Σ17(410) grain boundary in Cu with C at both interstitial site 1 and the loose substitutional site, and O at the tight substitutional site
functional: DFT-r2SCAN
excess volume: 1.30 Å
specific resistance: 1.271 fΩ m²

O-Si(IV)-O pathway for oxygen transport in amorphous SiO2 (structure A, around site 1, 119° and 138° Si-O-Si linkages)
functional: HSE06 (VASP, on relaxed structures)
migration barrier: 1.51 eV

H hopping along P(for O)-Si⁴⁺-O in amorphous SiO2, model E (around 31: Si-O-Si 120° and 120°)
functional: r2SCAN (VASP, relaxed, arrangements: 3, test path: True)
migration barrier: 2.38 eV

Si hopping along Si²⁺-O-Si⁴⁺ at a Si(001)/SiO2 interface, model A (across 19: Si-O-Si 144°)
functional: r2SCAN (VASP, on a learned potential's structure, mesh: 4)
formation energy relative to the atom in crystalline Si: 4.35 eV

(20-21) ruthenium grain boundary containing an interstitial oxygen impurity in cavity 1
functional: DFT-r2SCAN
excess volume: 0.386 Å
specific resistance: 0.823 fΩ m²

a Σ3(111) grain boundary in Co with N in hole 1, in a 2-fold cell
functional: r2SCAN (our DFT code, mesh ang: 32)
segregation energy per defect: -0.22 eV
boundary energy: -0.18 J/m²

oxygen adlayer formed by exposing Ni(111) to 3 langmuirs of O2 at 350 K
functional: kinetic Monte Carlo on PET-MAD (a learned potential)
oxygen coverage: 0.47 ML

a Σ17(530) grain boundary in Mo with C in hole 2
functional: DFT-r2SCAN
segregation energy per defect: -2.24 eV
excess volume: 0.308 Å

O adsorbed on monolayer Zr on Hf(0001)
functional: r2SCAN (our DFT code, free layers: 2, k points: 12, layers: 4)
O adsorption energy from 1/2 to 1 ML: -5.28 eV

oxygen adsorbed on a single atomic layer of nickel on cobalt (0001) subjected to +3% strain
functional: the mean of r2SCAN and BEEF-vdW
O adsorption energy at 1/4 ML: -2.26 eV
O adsorption energy from 1/4 to 1/2 ML: -1.48 eV
energy of swapping the top two layers under oxygen: -0.10 eV/atom

Σ11(113) GB in Rh with substitutional B at the compressed site
functional: r2SCAN (our DFT code, on a learned potential's structure, grain ang: 16, mesh ang: 48, relaxed ang: 11)
segregation energy per defect: -0.3 eV
boundary energy: 0.12 J/m²

S-doped Mo Σ9(114) grain boundary (S replacing Mo at the open site)
functional: HSE06 (VASP, on a learned potential's structure, coarse mesh)
segregation energy per defect: -1.57 eV
boundary energy: 1.15 J/m²

Cu Σ11(113) with S_i at GB site 1
functional: DFT-r2SCAN
excess volume: 1.67 Å
specific resistance: 1.134 fΩ m²

Σ19 grain boundary in molybdenum with boundary plane (116)
functional: LDA (CP2K, unrelaxed, basis: double-ζ polarised, mesh ang: 28, transmission mesh ang: 130)
specific resistance: 0.848 fΩ m²

substitutional B on Si site 4 of plane 3, with 4 Si nearest neighbors, in sample 4 of an amorphous Ti0.33Si0.67 contact to Si
functional: HSE06 + SOC
segregation energy from the bulk: -0.26 eV
shift of the electron barrier: 0.740 eV

W Σ5(310) GB + V_W (tight site)
functional: DFT-r2SCAN
segregation energy per defect: -3.45 eV
excess volume: 0.327 Å

FH2Si-NH2 bond activation by insertion of SiHCl
functional: CCSD(T) (PySCF, basis: def2-TZVPD)
insertion barrier: -21.41 kJ/mol

H3Ge-OH bond activation by insertion of SiHF
functional: CCSD(T) at the basis limit
insertion barrier: -47.19 kJ/mol
reaction energy: -293.68 kJ/mol

oxygen on two atomic layers of platinum supported on the (111) face of palladium
functional: RPA (VASP, free layers: 2, layers: 4)
O adsorption energy at 1/4 ML: -1.05 eV

Rh Σ5(210) GB + B_i (site 1) + Si_Rh (loose site)
functional: DFT-r2SCAN
segregation energy per defect: -0.89 eV
excess volume: 1.34 Å

Si-site Ga at the junction of amorphous Ti0.50(Si,Ge)0.50 with Si0.5Ge0.5 (sample no. 4, layer 4, site no. 1, local environment: 1 Ge, 3 Si)
functional: HSE06 + SOC
segregation energy from the bulk: -0.56 eV
shift of the electron barrier: 0.531 eV

O/Ru(0001) at +2% strain after exposure to 30 L of O2 at 200 K
functional: kinetic Monte Carlo on r2SCAN (VASP)
oxygen coverage: 0.59 ML

substitutional As on Si site 4 of plane 3, with 4 Si nearest neighbors, in sample 15 of an amorphous Ti0.50Si0.50 contact to Si
functional: r2SCAN (our DFT code, on VASP's structure, k points: 4)
segregation energy from the bulk: -0.49 eV
shift of the electron barrier: -0.435 eV

oxygen adsorbed on a single atomic layer of rhodium on osmium (0001) subjected to +3% strain
functional: BEEF-vdW (VASP, free layers: 2, k points: 12, layers: 4)
O adsorption energy at 1/4 ML: -1.71 eV
change in work function at 1/4 ML: 0.53 eV

substitutional Al on Si site 4 of plane 2, with 4 Si nearest neighbors, in sample 2 of an amorphous Pt0.50Si0.50 contact to Si
functional: DFT-r2SCAN
volume added by the dopant: -2.77 Å³
energy left once the dopant is taken out: -0.042 eV
volume change left once the dopant is taken out, in size: 1.4 Å³

O2 on Co(0001) precovered with 3/4 ML O
functional: the mean of r2SCAN and BEEF-vdW
O2 dissociation barrier: 1.27 eV
O2 dissociative adsorption energy: -1.54 eV
work function before O2 arrives: 6.89 eV

S for Si in plane 3 (site 2, with 4 Si as neighbours) at a contact of amorphous Ti0.50Si0.50 on Si, sample 21
functional: a tunnelling model on HSE06 + SOC
log10 of the contact resistivity in Ω cm²: -9.40

Mo Σ5(310) GB with Cl and S interstitials at sites 1 and 2, respectively
functional: LDA (CP2K, on a learned potential's structure, grid ry: 600, mesh ang: 28, transmission mesh ang: 130)
specific resistance: 2.727 fΩ m²

Σ19(331) iridium grain boundary containing an interstitial phosphorus impurity at site 1
functional: LDA (VASP, on a learned potential's structure, mesh ang: 32)
segregation energy per defect: -2.24 eV
boundary energy: -0.65 J/m²

H3Si-SiH2F bond activation by insertion of AlCl
functional: CCSD(T) at the basis limit
insertion barrier: 94.45 kJ/mol
reaction energy: -60.28 kJ/mol

B hopping along Si⁰-Si¹⁺-O at a Si(110)/SiO2 interface, model E (entry 47: Si-Si 2.34 Å, Si-O-Si 145°) with charge +1
functional: r2SCAN (VASP, relaxed, force limit: 0.015, mesh: 3)
formation energy relative to the atom in crystalline Si and a host with the same charge: 2.29 eV

substitutional Al on Si site 1 of plane 3, with 4 Si nearest neighbors, in sample 2 of an amorphous Ti0.50Si0.50 contact to Si
functional: HSE06 + SOC
segregation energy from the bulk: -1.35 eV
shift of the electron barrier: 0.275 eV